## trigonal Cd$_2$Zn$_4$S$_3$Se$_3$ in P3m1, P at the S position (site 1 of 3), 1 in 12
r2SCAN meta-GGA results
cell length a: 3.978 angstrom
c lattice constant: 20.08 angstrom
mean distance between the dopant and its 4 nearest neighbours: 2.355 angstrom
lattice volume change on a per-atom basis: -0.230 %

## BaInCrF6 in P3m1, Zn substituting for In, 1 in 6
r2SCAN meta-GGA results
cell length a: 5.746 angstrom
c lattice constant: 4.677 angstrom
lattice volume change on a per-atom basis: 0.015 %

## orthorhombic perovskite KNbO$_3$
HSE06 hybrid DFT results
cell length a: 3.945 angstrom
cell parameter along the b axis: 5.720 angstrom
c lattice constant: 5.755 angstrom
experiment: a = 4.007 Å (perovskite, on the paper's own axes)

## cubic RuCuAl$_2$ in Fm-3m, Cd at the Al position, 1 in 16
r2SCAN meta-GGA results
cell length a: 5.964 angstrom
mean distance between the dopant and its 8 nearest neighbours: 2.664 angstrom
lattice volume change on a per-atom basis: 1.472 %